crystal	system	functional	remark	Gibbs energy rise at 25 °C (between the two points that set ωB97M-V's barrier) [kJ/mol]
the aqueous cleavage of the Ge-O bond of Ge(GeH3)(OH)2-OGeH3 (a cluster model of germanium's native oxide) by HCl	3 further explicit waters, etchant at 1 mol/L, its parts already together, associative path	B3LYP-D4/C-PCM	this method missed its lab check	14.6